Task: estimate the PBE0-D3(BJ)//ωB97X-D3(BJ) result for gaseous MoEtCl4⁻ (triplet, anion of: tetrachloro(ethyl)molybdenum) (remark: the singlet is spin-contaminated, so the true gap is probably about twice this).
Answer: singlet–triplet electronic energy gap (E_S − E_T) 0.37 eV

Q: What does B2GP-PLYP-D3(BJ)//ωB97X-D3(BJ) give for gaseous Ir(CO)(N2)⁺ (triplet, cation of: carbonyl(dinitrogen)iridium) (remark: the singlet is spin-contaminated, so the true gap is probably about twice this)?
A: The singlet–triplet electronic energy gap (E_S − E_T) is 0.25 eV.

Q: What does ωB97M-V//ωB97X-D3(BJ) give for gaseous Ru(N2) (name: (dinitrogen)ruthenium) (remark: the singlet is spin-contaminated, so the true gap is probably about twice this)?
A: The singlet–triplet electronic energy gap (E_S − E_T) is 0.30 eV.

Task: estimate the B2GP-PLYP-D3(BJ)//ωB97X-D3(BJ) result for gaseous OsF3⁺ (triplet, cation of: osmium trifluoride) (remark: the singlet is spin-contaminated, so the true gap is probably about twice this).
Answer: singlet–triplet electronic energy gap (E_S − E_T) 0.44 eV

Q: What does PBE0-D3(BJ)//ωB97X-D3(BJ) give for gaseous MoCl4(PMe3) (name: tetrachloro(trimethylphosphine)molybdenum) (remark: the singlet is spin-contaminated, so the true gap is probably about twice this)?
A: The singlet–triplet electronic energy gap (E_S − E_T) is 0.35 eV.

Q: What does ωB97M-V//ωB97X-D3(BJ) give for gaseous TiCp(NMe2) (name: (cyclopentadienyl)(dimethylamido)titanium) (remark: the singlet is spin-contaminated, so the true gap is probably about twice this)?
A: The singlet–triplet electronic energy gap (E_S − E_T) is 0.29 eV.

Task: estimate the B2GP-PLYP-D3(BJ)//ωB97X-D3(BJ) result for gaseous TaMe2⁻ (triplet, anion of: dimethyltantalum) (remark: the singlet is spin-contaminated, so the true gap is probably about twice this; a ground state's spin is unsure; spin-contaminated).
Answer: singlet–triplet electronic energy gap (E_S − E_T) 0.13 eV

Q: What does r²SCAN-D4//ωB97X-D3(BJ) give for gaseous Ru(O)H⁻ (triplet, anion of: hydridooxoruthenium) (remark: the singlet is spin-contaminated, so the true gap is probably about twice this; a ground state's spin is unsure)?
A: The singlet–triplet electronic energy gap (E_S − E_T) is 0.29 eV.

Task: estimate the r²SCAN-D4//ωB97X-D3(BJ) result for gaseous IrCp(thf) (name: (cyclopentadienyl)(tetrahydrofuran)iridium) (remark: a ground state's spin is unsure).
Answer: singlet–triplet electronic energy gap (E_S − E_T) 0.20 eV

Q: What does r²SCAN-D4//ωB97X-D3(BJ) give for gaseous MoOBr⁺ (triplet, cation of: bromooxomolybdenum) (remark: the singlet is spin-contaminated, so the true gap is probably about twice this)?
A: The singlet–triplet electronic energy gap (E_S − E_T) is 0.17 eV.

Task: estimate the PBE0-D3(BJ)//ωB97X-D3(BJ) result for gaseous Rh(OAc) (name: (acetato)rhodium) (remark: the singlet is spin-contaminated, so the true gap may differ much).
Answer: singlet–triplet electronic energy gap (E_S − E_T) 0.27 eV

Q: What does ωB97M-V//ωB97X-D3(BJ) give for gaseous IrI(CO) (name: carbonyliodoiridium) (remark: a ground state's spin is unsure)?
A: The singlet–triplet electronic energy gap (E_S − E_T) is 0.16 eV.

Task: estimate the ωB97M-V//ωB97X-D3(BJ) result for gaseous Ti(NEtMe)⁻ (triplet, anion of: (ethylmethylamido)titanium) (remark: the singlet is spin-contaminated, so the true gap is probably about twice this).
Answer: singlet–triplet electronic energy gap (E_S − E_T) 0.42 eV

Q: What does PBE0-D3(BJ)//ωB97X-D3(BJ) give for gaseous ReCl5 (name: rhenium pentachloride) (remark: the singlet is spin-contaminated, so the true gap is probably about twice this)?
A: The singlet–triplet electronic energy gap (E_S − E_T) is 0.30 eV.

Task: estimate the ωB97M-V//ωB97X-D3(BJ) result for gaseous TiMeCl2⁻ (triplet, anion of: dichloro(methyl)titanium) (remark: the singlet is spin-contaminated, so the true gap is probably about twice this).
Answer: singlet–triplet electronic energy gap (E_S − E_T) 0.24 eV

Task: estimate the PBE0-D3(BJ)//ωB97X-D3(BJ) result for gaseous Ru(allyl)Br (name: (allyl)bromoruthenium) (remark: the singlet is spin-contaminated, so the true gap is probably about twice this).
Answer: singlet–triplet electronic energy gap (E_S − E_T) 0.35 eV

Q: What does B2GP-PLYP-D3(BJ)//ωB97X-D3(BJ) give for gaseous IrCl(NH2)⁻ (triplet, anion of: amidochloroiridium) (remark: the singlet is spin-contaminated, so the true gap may differ much)?
A: The singlet–triplet electronic energy gap (E_S − E_T) is 0.21 eV.

Q: What does B2GP-PLYP-D3(BJ)//ωB97X-D3(BJ) give for gaseous GeI⁻ (triplet, anion of: iodogermylidyne radical) (remark: the singlet is spin-contaminated, so the true gap is probably about twice this)?
A: The singlet–triplet electronic energy gap (E_S − E_T) is 0.25 eV.

Task: estimate the B2GP-PLYP-D3(BJ)//ωB97X-D3(BJ) result for gaseous Ni(dmap)⁻ (triplet, anion of: (1-dimethylamino-2-propoxo)nickel) (remark: the singlet is spin-contaminated, so the true gap is probably about twice this; a ground state's spin is unsure; an electronic state is unsure).
Answer: singlet–triplet electronic energy gap (E_S − E_T) -0.66 eV

Task: estimate the ωB97M-V//ωB97X-D3(BJ) result for gaseous Sn(NEtMe)⁻ (triplet, anion of: (ethylmethylamido)tin) (remark: the singlet is spin-contaminated, so the true gap is probably about twice this).
Answer: singlet–triplet electronic energy gap (E_S − E_T) 0.12 eV

Q: What does ωB97M-V//ωB97X-D3(BJ) give for gaseous P(SiH3) (name: (silyl)phosphorus) (remark: the singlet is spin-contaminated, so the true gap is probably about twice this)?
A: The singlet–triplet electronic energy gap (E_S − E_T) is 0.40 eV.

Q: What does ωB97M-V//ωB97X-D3(BJ) give for gaseous Mo(NtBu)Me⁺ (triplet, cation of: (tert-butylimido)(methyl)molybdenum) (remark: the singlet is spin-contaminated, so the true gap is probably about twice this)?
A: The singlet–triplet electronic energy gap (E_S − E_T) is 0.37 eV.

Q: What does r²SCAN-D4//ωB97X-D3(BJ) give for gaseous Mo(NMe2)3⁻ (triplet, anion of: tris(dimethylamido)molybdenum) (remark: the singlet is spin-contaminated, so the true gap is probably about twice this)?
A: The singlet–triplet electronic energy gap (E_S − E_T) is 0.44 eV.

Q: What does ωB97M-V//ωB97X-D3(BJ) give for gaseous Ru(CO)(NH3) (name: ammine(carbonyl)ruthenium) (remark: the singlet is spin-contaminated, so the true gap is probably about twice this)?
A: The singlet–triplet electronic energy gap (E_S − E_T) is 0.30 eV.

Task: estimate the PBE0-D3(BJ)//ωB97X-D3(BJ) result for gaseous Zr(OMe)⁺ (triplet, cation of: methoxozirconium) (remark: the singlet is spin-contaminated, so the true gap is probably about twice this).
Answer: singlet–triplet electronic energy gap (E_S − E_T) 0.23 eV

Task: estimate the PBE0-D3(BJ)//ωB97X-D3(BJ) result for gaseous Cu(OH)2⁺ (triplet, cation of: dihydroxocopper) (remark: the singlet is spin-contaminated, so the true gap is probably about twice this).
Answer: singlet–triplet electronic energy gap (E_S − E_T) 0.10 eV

Task: estimate the ωB97M-V//ωB97X-D3(BJ) result for gaseous RhMeF⁻ (triplet, anion of: fluoro(methyl)rhodium) (remark: the singlet is spin-contaminated, so the true gap is probably about twice this).
Answer: singlet–triplet electronic energy gap (E_S − E_T) 0.37 eV

Task: estimate the PBE0-D3(BJ)//ωB97X-D3(BJ) result for gaseous ZrI2 (name: zirconium diiodide) (remark: the singlet is spin-contaminated, so the true gap is probably about twice this).
Answer: singlet–triplet electronic energy gap (E_S − E_T) 0.17 eV

Task: estimate the PBE0-D3(BJ)//ωB97X-D3(BJ) result for gaseous Ti(OtBu)⁻ (triplet, anion of: (tert-butoxo)titanium) (remark: the singlet is spin-contaminated, so the true gap is probably about twice this).
Answer: singlet–triplet electronic energy gap (E_S − E_T) 0.38 eV

Q: What does r²SCAN-D4//ωB97X-D3(BJ) give for gaseous RhF3 (name: rhodium trifluoride) (remark: the singlet is spin-contaminated, so the true gap is probably about twice this)?
A: The singlet–triplet electronic energy gap (E_S − E_T) is 0.37 eV.

Task: estimate the ωB97M-V//ωB97X-D3(BJ) result for gaseous Nb(NH2)3 (name: triamidoniobium) (remark: the singlet is spin-contaminated, so the true gap may differ much).
Answer: singlet–triplet electronic energy gap (E_S − E_T) 0.17 eV

Task: estimate the ωB97M-V//ωB97X-D3(BJ) result for gaseous RuI(CO)⁻ (triplet, anion of: carbonyliodoruthenium) (remark: the singlet is spin-contaminated, so the true gap is probably about twice this).
Answer: singlet–triplet electronic energy gap (E_S − E_T) 0.31 eV